Simulation summary

- ScAuAgGa, film, in (110) orientation,, thickness of about 9 Å, with substitution of the outermost Ag by Li: r2SCAN (remark: doubtful: the average over energy may be far from the value at the Fermi level itself, and can even change the other way) density of states within about 0.2 eV of the Fermi level 0.446 states/eV per atom
- trigonal BaLa<sub>2</sub>Se<sub>3</sub> (P-3m1, #164): PBEsol density of states within about 0.2 eV of the Fermi level 0.451 states/eV per atom, shear modulus (Hill average) 32.13 GPa, Young's modulus (Hill average) 82.31 GPa, elastic constant C11 102.7 GPa, elastic constant C12 33.28 GPa, elastic constant C13 50.01 GPa
- hexagonal Nb<sub>3</sub>Se<sub>4</sub> (P6<sub>3</sub>/m, #176), (0001) facet, 5.1 Å thick layer: PBEsol density of states within about 0.2 eV of the Fermi level 0.489 states/eV per atom
- ScRhAu2 (I4/mmm), (100) surface, 9.7 Å film: LDA density of states within about 0.2 eV of the Fermi level 0.562 states/eV per atom
- monoclinic Ba<sub>6</sub>O<sub>5</sub>F (C2/m, #12), (010) facet, 5.8 Å thick layer: PBEsol density of states within about 0.2 eV of the Fermi level 0.309 states/eV per atom
- Sc3Pd2Ni (P-3m1), (10-10) surface, 3.9 Å film: HSE06 density of states within about 0.2 eV of the Fermi level 0.523 states/eV per atom
- orthorhombic Ta<sub>2</sub>CN (Cmc2<sub>1</sub>, #36), (110) facet, 12.4 Å thick layer: r2SCAN density of states within about 0.2 eV of the Fermi level 0.433 states/eV per atom
- tetragonal Ni<sub>4</sub>Cu<sub>3</sub>Al (I4/mmm, #139), (100) facet, 5.4 Å thick layer: HSE06 density of states within about 0.2 eV of the Fermi level 0.389 states/eV per atom
- rhombohedral BaNiCu<sub>2</sub> (R3m, #160), (11-20) facet, 10.4 Å thick layer: MS0 density of states within about 0.2 eV of the Fermi level 0.533 states/eV per atom
- rhombohedral CaAg<sub>2</sub>Ga (R-3m, #166), (10-10) facet, 7.8 Å thick layer: HSE06 density of states within about 0.2 eV of the Fermi level 0.461 states/eV per atom
- orthorhombic ScPdCu (Cmcm, #63), (100) facet, 4.2 Å thick layer: PBEsol density of states within about 0.2 eV of the Fermi level 0.731 states/eV per atom
- tetragonal FeNi<sub>2</sub> (I4/mmm, #139): LDA density of states within about 0.2 eV of the Fermi level 0.974 states/eV per atom, mean Fermi velocity 3.160 10⁵ m/s, spin polarisation near the Fermi level -39.23 %, largest spin moment on one atom 2.371 μB
- Hf3VS4Se4 (Pm), sheet, 2 layers: r2SCAN density of states within about 0.2 eV of the Fermi level 0.177 states/eV per atom, spin polarisation near the Fermi level 79.45 %, largest spin moment on one atom 1.246 μB
- Sc4Pt2CuZn, (11-20) film, about 9 Å thick ({110} on the underlying cubic axes), with Fe for the outermost Cu: WC density of states within about 0.2 eV of the Fermi level 0.793 states/eV per atom
- CoNiCu2 (R3m), (11-20) surface, 3.7 Å film: HSE06 density of states within about 0.2 eV of the Fermi level 0.255 states/eV per atom, spin polarisation near the Fermi level 1.53 %, largest spin moment on one atom 2.171 μB
- Ti3Ru3Ni2Al2 (Amm2): WC density of states within about 0.2 eV of the Fermi level 0.665 states/eV per atom
- trigonal Rh<sub>2</sub>In<sub>3</sub> (P-3m1, #164), (0001) facet, 10.9 Å thick layer: PBEsol density of states within about 0.2 eV of the Fermi level 0.547 states/eV per atom
- rhombohedral CaCu<sub>2</sub>Si (R-3m, #166), (10-10) facet, 5.9 Å thick layer: SCAN+rVV10 density of states within about 0.2 eV of the Fermi level 0.470 states/eV per atom
- Ir3Zn (I4/mmm): vdW-DF density of states within about 0.2 eV of the Fermi level 0.555 states/eV per atom, mean Fermi velocity 4.665 10⁵ m/s
- hexagonal La<sub>2</sub>Ni<sub>3</sub>Ge (P-6m2, #187), (11-20) facet, 4.1 Å thick layer: r2SCAN density of states within about 0.2 eV of the Fermi level 0.831 states/eV per atom
- rhombohedral Mg<sub>2</sub>Pd<sub>4</sub>AuBi (R-3m, #166), (11-20) facet, 9.1 Å thick layer: r2SCAN density of states within about 0.2 eV of the Fermi level 0.381 states/eV per atom
- Ag<sub>4</sub>Cu, film, in (0001) orientation,, ~11 Å slab cut parallel to the {111} planes of the cubic parent structure: PBEsol density of states within about 0.2 eV of the Fermi level 0.280 states/eV per atom
- Ti<sub>2</sub>NbC, film, in (100) orientation,, thickness ≈ 10 Å, indices referred to the ordered cell, Hf substituted for the outermost Ti: HSE06 density of states within about 0.2 eV of the Fermi level 0.663 states/eV per atom
- Au6Sn2Bi (C2/c), (001) surface, 14.0 Å film: vdW-DF2 density of states within about 0.2 eV of the Fermi level 0.357 states/eV per atom